DFT results

compound; space group; system; method; remark; result
Na8GeAs4; Fd-3m; sodium vacancy, 16c site (0, 0, 0), most favorable growth conditions for this defect; r2SCAN with HSE06 band edges; further charges may be stable; "formation energy with Fermi level at valence band top (charge +3) 0.58 eV; formation energy with Fermi level at valence band top (charge +1) 0.87 eV; formation energy with Fermi level at valence band top (charge 0) 0.86 eV; formation energy with Fermi level at valence band top (charge -1) 1.24 eV"
4H-SiC; P63mc; Mo on Si's site, site 2a at 0 0 0; hybrid DFT (HSE06); -; "transition level above valence band (+2/+1) 0.57 eV; transition level below conduction band (+2/+1) 2.58 eV; transition level above valence band (+1/0) 1.20 eV; transition level below conduction band (+1/0) 1.94 eV"